DFT results

Within DFT (r2SCAN), ThCuTlSe₃ (space group Cmcm) is found to have a formation energy of -1.24 eV per atom.

Within r²SCAN+rVV10, Al₅AgO₈ (space group F-43m) is found to have a formation energy of -2.82 eV per atom.

SnZnDy (space group P6₃/mmc) was studied in DFT (r2SCAN), where its formation energy equals -0.69 eV per atom.

AlTiAu₂ (space group Fm-3m) was studied in r²SCAN+rVV10, where its formation energy equals -0.46 eV per atom.

HgCu₂SiTe₂Se₂ (space group Fmm2) was studied in r²SCAN+rVV10, where its formation energy equals -0.22 eV per atom.

Sn₂Ni₂Sm (space group P4/nmm) was studied in DFT (r2SCAN), where its formation energy equals -0.54 eV per atom.

Within DFT (r2SCAN), Sn₃La₆O₂ (space group I4/mmm) is found to have a formation energy of -1.70 eV per atom.

Within DFT (r2SCAN), Hf32C16O (space group R-3m) (no spin) is found to have a formation energy of -0.85 eV per atom.

La3SbO7 (space group Cmcm) was studied in DFT (r2SCAN), where its formation energy equals -3.16 eV per atom.

Zr3Zn5 (space group P4/mmm) was studied in r²SCAN+rVV10, where its formation energy equals -0.23 eV per atom.

Within r²SCAN+rVV10, wolframite-type ScTaO4 (space group P2/c) is found to have a formation energy of -3.54 eV per atom.

Hf4C3 (space group C2/c) was studied in DFT (r2SCAN), where its formation energy equals -1.00 eV per atom.